First-principles data

* HfN [Fm-3m], free-standing 1.28 nm diameter [110] nanowire, 36 atoms per repeat, as Hf18N18, in a competing spin state with moments of up to 0.26 μB that sum to 0.33 μB: RPBE on rescaled r²SCAN geometries ΔE per 36-atom cell with respect to the magnetic configuration with moments of up to 0.38 μB totalling 0.35 μB 0.070 eV